SnNbHf (I4/mmm); vdW-DF-cx (remark: doubtful: it includes the strain energy of another functional's geometry); energy of formation: -0.30 eV per atom
Ni₉Hf₂As (P4/mmm); r2SCAN; lattice constant a: 3.657 Å; lattice constant c: 10.88 Å
Li3OsO4 (C2/m), (010) surface, 7.2 Å film; r2SCAN (remark: not the ground state; doubtful); density of states within about 0.2 eV of the Fermi level: 0.173 states/eV per atom; spin polarisation near the Fermi level: -15.15 %
SnGe₂Se₂Te(110) surface (Cmc2₁), film thickness 17.1 Å; r2SCAN; electron affinity: 3.66 eV
OsLiF₆ (R3̄), Cl-for-F substitution, with 16.7% chlorine; LDA (remark: doubtful); computed widest gap near the Fermi level: 1.764 eV
Co₃CeB₂ (P6/mmm), Al-for-Co substitution, substitution level 1/18; r2SCAN; density of states within about 0.4 eV of the Fermi level: 0.653 states/eV per atom
Y5Ge3C (P63/mcm), Zn substituting for Ge, 1 in 12; LDA (remark: doubtful: it includes the strain energy of another functional's geometry); substitution energy: 1.27 eV
Ru₃Sc₃BP₂ (P6̄2m); PBEsol (remark: without LO-TO splitting); top optical phonon: 475 cm⁻¹